First-principles data

r2SCAN meta-GGA run on W substituting for Ti at the (011) twin boundary in C54 TiSi2, substituting on the most compressed Ti site, one solute atom per 1.13 nm², with a the shortest axis and c the longest (remark: not checked against measurements) finished: solute binding energy relative to a substitutional site in bulk TiSi2, negative if bound = 0.09 eV